DFT results

According to DFT-LDA, Na3Sr3P2Sb (P-62m) has a V/N of 25.6 Å³/atom.
According to DFT (PBEsol), tetragonal Al3W2V (P4/mmm) (remark: doubtful: the cell is unstable against strain in DFT) has a c11 of 154.4 GPa, a c12 of 228.5 GPa, a c13 of 124.2 GPa, a c33 of 367.4 GPa and a c44 of 88.84 GPa.
According to MACE-MPA-0 (machine-learned potential), hexagonal YAuSn (P63mc) has a formation enthalpy of -0.85 eV per atom.
According to DFT-LDA, marcasite iron ditelluride (under an applied pressure of 3 GPa) has an electronic density of states near the Fermi level (within about 0.2 eV) of 0.115 states/eV per atom.
According to PET-OMat-S (machine-learned potential), zinc-blende ZnO (+4.5% strain along [001], no Poisson relaxation) has a ΔE vs. the undeformed cell of 12.18 meV/atom and an applied uniaxial stress (σ > 0 for tension) of 6.864 GPa.
At the r2SCAN meta-GGA level, A15 V3Pt (Pm-3n) ((001)-plane biaxial strain: +0.8%) shows a mass per unit volume of 10.44 g/cc, an average nearest-neighbor distance ⟨d_NN⟩ of 2.462 angstrom, a shortest V–neighbor distance in the first coordination shell of 2.380 angstrom, a d_max from V to its first coordination shell of 2.948 angstrom and a lattice strain perpendicular to the (001) planes of -0.499 %.
According to r2SCAN meta-GGA, triclinic GaB4As3PSb (P1) (ε_[100] = -2.4%, uniaxial) has a total (electronic + ionic) dielectric constant of 10.9.
At the GAM level, SrMgPt2Sn (I-4m2) shows a frequency of the lowest Γ-point optical mode (negative values denote imaginary frequencies) of 72.47 1/cm.